{"formula": "amorphous SiO2 of ordinary density, built by bond switching", "case": "one NH3 molecule, at one cell's bottleneck, in a ring of 9 Si and 9 O atoms, centred 2.46 Å from the nearest atom of the undisturbed glass, closest contact H to O 2.33 Å", "xc": "r²SCAN on r²SCAN+rVV10 geometries", "remark": "not checked against measurements; the glass is a bond-switching model", "percolation barrier for permeation through the glass, measured from the free gas [eV]": 0.28, "migration barrier from the lowest-energy site to the highest saddle point on the most favorable path through the glass [eV]": 0.72}